Q: What does LDA give for ordered RbPt₂Se₁.₅S₁.₅ (space group P1, no. 1) (remark: doubtful: it includes the strain energy of another functional's geometry)?
A: The enthalpy of formation is -0.70 eV atom⁻¹.

Task: estimate the PBEsol result for the v_{Ga}× defect (next to 1 As and 3 Sb) in ordered In₀.₂Ga₀.₈As₀.₂Sb₀.₈ (space group Cm, no. 8) (30 atoms per supercell, pure elements as reference) (remark: doubtful).
Answer: E_f 2.06 eV